Calculated properties

| compound | case | functional | mean length of its Cu-Cu bonds to the surface (before the kick) [Å] | Bader charge of the kicked Cu (before the kick) [e] | mean Bader charge of the Cu bonded to it (before the kick) [e] |
|---|---|---|---|---|---|
| clean (100) surface of copper | recoil ejection of Cu from the surface, kick along the outward normal to the Cu atom, which has 8 Cu-Cu bonds to the surface and is outermost, 1.01 nm² cell at 0 K | r2SCAN | 2.50 | -0.02 | 0.00 |